Computed values

crystal & symmetry & system & theory & remark & computed band gap [eV] & experiment \\
\hline
Be2HgZnTe4 & P3m1 & (11-20) surface, 6.3 Å film & HISS & - & 2.68 & - \\
Sn2Sc2Mg & #127 & (100) slab, 11.1 Å film & GGA-PBEsol & - & 0.00 & - \\
Sn2HfSe6 & #148 & 2D slab, 1 layer & HISS & - & 1.47 & - \\
Ga4Ca3Si2 & - & thin film exposing the (110) face, about 8 Å thick (on the ordered crystal's own axes), with Sr for the outermost Ca & vdW-DF-C09 & - & 0.00 & - \\
RuB & #71 & (100) slab, 7.2 Å film & HSE & - & 0.00 & - \\
AlScYMg & #216 & (110) slab, 5.0 Å film & vdW-DF3-opt2 & - & 0.00 & - \\
VW2Cr3 & P4/mmm & (110) surface, 6.3 Å film & HSE & - & 0.00 & - \\
Co2IrHf2 & #127 & - & HSE & - & 0.00 & - \\
ordered Cd0.2Hg0.8S0.4Se0.6 & #44 & (010) slab, 8.5 Å film & r²SCAN & - & 0.98 & - \\
IrKS2 & - & thin film exposing the (11-20) face, about 11 Å thick (on the ordered crystal's own axes) & HSE & - & 1.40 & - \\
Mo4Sc4B5C & #1 & - & LDA & - & 0.00 & - \\
Ge7Sb & #160 & - & r2SCAN+SOC & - & 0.00 & - \\
BaCaMn4Bi4 & Pm & - & HSE & not the ground state; doubtful: it relaxed to a cell whose proportions differ from the given one's by over 8% & 0.00 & - \\
GaZnAgTe3 & #1 & - & DD-RSH-CAM & - & 1.09 & - \\
IrIn2 & - & (110) film, about 9 Å thick, with Zn for the outermost In & HSE & - & 0.00 & - \\
GaHf6Sb2 & #189 & (10-10) slab, 19.4 Å film & HSE & - & 0.00 & - \\
Ga3PdSc4 & #123 & (110) slab, 7.0 Å film & HSE12 & - & 0.00 & - \\
CuPd2Hf & #59 & - & GGA-PBEsol & - & 0.00 & - \\
Mo4C3 & R3m & (11-20) surface, 4.5 Å film & LDA & - & 0.00 & - \\
Zn2Au2Ni & - & thin film exposing the (001) face, about 11 Å thick (on the ordered crystal's own axes), with Cu for the outermost Zn & MS-B86bl & - & 0.00 & - \\
Mn3Ge & Pm-3m & - & HSE & - & 0.00 & Mn3Ge (phase not stated): band gap 0 eV (a metal, no gap) \\
NiPt2Ru3 & #8 & - & HSE & - & 0.00 & - \\
ordered MgAl1.5Ga0.5O4 & #166 & - & HSE & - & 6.38 & - \\
Rb2GeClIBr2 & #71 & - & GW (G0W0@r2SCAN) & - & 1.80 & - \\
Cu2CdSiS2Se2 & Fmm2 & (110) surface, 8.3 Å film & HSE & - & 1.22 & - \\
Al5Co3Ru2 & #123 & (110) slab, 8.2 Å film & r²SCAN & - & 0.00 & - \\
ordered AgAlSTe0.5Se0.5 & #1 & - & DD-PBE0 & - & 2.39 & - \\
PbGe2Br6 & #12 & - & r²SCAN & - & 2.51 & - \\
NiCo4Fe5 & #83 & (110) slab, 8.8 Å film & PBEsol+DMFT & - & 0.00 & - \\
CaZnO2 & P3121 & (10-10) surface, 15.7 Å film & HISS & - & 4.42 & - \\
Nb2C & Pnma & - & HSE & - & 0.00 & NbC0.5 (alloy, orthorhombic): band gap 0 eV (a metal, no gap) \\
ordered Mg0.8Zn0.2Ag & - & thin film exposing the (110) face, about 9 Å thick, with In for the outermost Mg & HSE & - & 0.00 & - \\